Crystal	Space group	Case	Functional	Calculated bandgap energy [eV]	experiment
tetragonal OsAl₂	I4/mmm, no. 139	under biaxial strain of +1% in the (110) plane, other dimensions fixed	HSE06@PBE	0.92	-
Cs2AgBiCl6 double perovskite	Fm-3m	-	WC	1.63	band gap 2.8 eV (indirect)
tetragonal YScN₂	P4̄m2, no. 115	keeping the YGaN₂ lattice	PBEsol	1.66	-
rhombohedral zinc silicon nitride	R3̄m, no. 166	(0001) in-plane biaxial strain of -1.6%	PBEsol	2.48	-